DFT results

Task: estimate the PBEsol ΔSCF on r2SCAN+rVV10 geometries result for a Si atom (in Cl5Si2; bonded to 2 Cl and Si, and to O of the surface) of the adsorbed product of the step O-H* + Si2Cl6 → O-Si(SiCl3)Cl2* + HCl (SiCl3 = trichlorosilyl) on hydroxylated wurtzite ZnO(10-10), with 3.0 terminal OH, 3.0 bridging OH and 3.0 H2O per nm² (coverage 0.75 per nm²) (remark: not checked against measurements; the product may have lower forms).
Answer: core-level Si 2p3/2 binding-energy shift (relative to Si bonded to 3 Cl and Si in gaseous Si2Cl6) -2.22 eV

Q: What does r2SCAN ΔSCF on r2SCAN+rVV10 geometries give for a Si atom (bonded to 2 H and 2 Cl, and to 2 N of the surface) of intact adsorbed SiH2Cl2 on (10-10) surface of AlN with one NH2 group bound to each outermost aluminum atom and one hydrogen atom to each outermost nitrogen atom (surface concentration Γ = 1.08 nm⁻²) (remark: not checked against measurements; partly dissociated, with a bond stretched by over 18%)?
A: The core-level Si 2p3/2 binding-energy shift (relative to Si bonded to 2 H and 2 Cl in gaseous SiH2Cl2) is -3.65 eV, the initial-state part of the Si 2p3/2 shift (relative to Si bonded to 2 H and 2 Cl in gaseous SiH2Cl2) is -2.07 eV and the final-state (screening) part of the Si 2p3/2 shift (relative to Si bonded to 2 H and 2 Cl in gaseous SiH2Cl2) is -1.58 eV.

Task: estimate the r2SCAN ΔSCF on r2SCAN+rVV10 geometries result for a Si atom (in C3H9Si; bonded to 3 C, and to O of the surface) of reacted SiHMe3 (split into C3H9Si (on O) and H (on La)) on unfunctionalized (0001) face of hexagonal La2O3 (surface concentration Γ = 0.83 nm⁻²) (remark: not checked against measurements; other products may be lower; a little less sure, as it converged slowly).
Answer: core-level Si 2p3/2 binding-energy shift (relative to Si bonded to H and 3 C in gaseous SiHMe3) -0.54 eV and final-state (screening) part of the Si 2p3/2 shift (relative to Si bonded to H and 3 C in gaseous SiHMe3) -1.12 eV

Task: estimate the PBEsol ΔSCF on r2SCAN+rVV10 geometries result for a Si atom (in Cl5Si2; bonded to 2 Cl and Si, and to O of the surface) of the adsorbed product of the step O-H* + Si2Cl6 → O-Si(SiCl3)Cl2* + HCl (SiCl3 = trichlorosilyl) on hydroxyl-covered anatase TiO2(001) with a terminal OH density of 4.7 × 10¹⁴ cm⁻² (surface concentration Γ = 0.78 nm⁻²) (remark: not checked against measurements; the real surface's full reconstruction is left out; the product may have lower forms).
Answer: core-level Si 2p3/2 binding-energy shift (relative to Si bonded to 3 Cl and Si in gaseous Si2Cl6) -1.46 eV